According to DFT-r2SCAN, an O atom (bonded to 2 Ga and 2 Zn at 1.99 to 2.13 Å) in amorphous gallium-zinc oxide (2:1 Ga:Zn) (defect-free, melt-quenched sample 4) (remark: such values missed their lab check; a learned potential made the glass) has a ¹⁷O C_Q of 2.29 MHz and an EFG asymmetry parameter η of 0.76.